## manganese disulfide (P2_1/m, No. 11)
vdW-DF3-opt2 results
E_f: -0.7 eV/atom
expt.: MnS2 (Pa-3): formation enthalpy -53.5 kcal/mol, or -0.773 eV/atom (298 K)

## Ti2Co2NiCuIn2 (P4/nmm, No. 129)
PBEsol results
E_f: -0.3 eV/atom

## AuTaO4 (P2_1/m, No. 11)
r²SCAN results
E_f: -1.9 eV/atom

## Mn3AsPo2 (P6_3/mmc, No. 194)
r²SCAN results
E_f: -0.3 eV/atom

## Pt2Si3 (P6_3/mmc, No. 194), spin polarisation off
r²SCAN results
E_f: -0.5 eV/atom

## orthorhombic NiGe (Pnma)
r²SCAN results
E_f: -0.3 eV/atom

## Co2Pd3Be4 (I4/mmm)
r²SCAN results
E_f: -0.4 eV/atom

## Cu2ZrO5 (P2_1/m, No. 11)
r²SCAN results
E_f: -1.7 eV/atom

## CrMoF7 (P2_1, No. 4)
r2SCAN+U+rVV10 results
E_f: -2.8 eV/atom

## CaGa2BiAs (P2_1/m, No. 11)
r2SCAN+rVV10 results
E_f: -0.5 eV/atom

## WGaSi (P4/nmm, No. 129)
r²SCAN results
E_f: -0.1 eV/atom

## CaMg4Te5 (I-4, No. 82)
r2SCAN+rVV10 results
E_f: -1.1 eV/atom